First-principles data

formula  space group  system  functional  remark  result
InSbSSe2  P3m1  -  PET-OMAD-S+D3(BJ) (machine-learned potential)  -  heat of formation -0.43 eV per atom
AuNi2Sn  Amm2  -  SCAN  doubtful: it includes the strain energy of another functional's geometry  heat of formation 0.01 eV per atom
AlAs2In5P4  P1  -  HSE06  -  calculated lowest direct bandgap 1.510 eV; hole effective mass (harmonic mean over directions) 0.234 m_0
IrMn8  I4/mmm  -  AM05  not the ground state; doubtful  near-Fermi-level density of states (DOS, window half-width ≈ 0.2 eV) 1.478 states/eV per atom
AuCuI6K2  I4/mmm  -  PBEsol  -  heat of formation -0.80 eV per atom
B4PtV3  Pmmm  -  PBEsol+DMFT  -  long-time d-shell moment in the paramagnet (maximum over sites) 0.319 Bohr magnetons; maximum short-time (τ = 0) d-shell moment 1.827 Bohr magnetons; mass enhancement factor 1.256
ordered ZnSe0.5Te0.5  R3m  -  PET-OMat-S (machine-learned potential)  -  VRH shear modulus G 23.42 GPa; Young's modulus (Voigt–Reuss–Hill average) 60.41 GPa; stiffness matrix element C11 84.07 GPa; stiffness matrix element C12 31.81 GPa; stiffness matrix element C13 26.69 GPa; stiffness matrix element C33 91.75 GPa
MgHgTe2  Pmn21  -1.5% uniaxial strain along [010]  rSCAN  -  cell volume per atom 34.5 Å³ per atom
MgLa3S  Pmmm  -  optB86b-vdW  -  near-Fermi-level density of states (DOS, window half-width ≈ 0.2 eV) 0.988 states/eV per atom
At2Mg  P-3m1  -  MVS  -  hole effective mass (harmonic mean over directions) 0.712 m_0
AgCuF2S2Sr2  P-4m2  -  GW (G0W0@PBE)  -  calculated lowest direct bandgap 2.179 eV; median energy of optical transitions 7.125 eV
Cd5Cu  Pmmm  -  PBEsol  -  near-Fermi-level density of states (DOS, window half-width ≈ 0.2 eV) 0.281 states/eV per atom; energy per atom referenced to the P4/mmm structure -7.93 meV per atom